r2SCAN gives trigonal SrMgRu2O8 (P-3m1) a modulus of the magnesium nuclear quadrupole coupling e²Qq/h of 2.21 MHz, a highest pure quadrupole resonance frequency of magnesium of 0.662 MHz, a main component V_zz of the EFG tensor at Ru of 4.18 ×10²¹ V/m², an asymmetry parameter η of the Ru EFG tensor of 0.02, a modulus of the ruthenium nuclear quadrupole coupling e²Qq/h of 46.5 MHz and a highest pure quadrupole resonance frequency of ruthenium of 13.9 MHz. r2SCAN predicts that triclinic Ni16GeP5 (P-1) has a ⟨q_Bader⟩(Ni) of 0.11 e, a ⟨q_Bader⟩(Ge) of 0.08 e and a ⟨q_Bader⟩(P) of -0.36 e.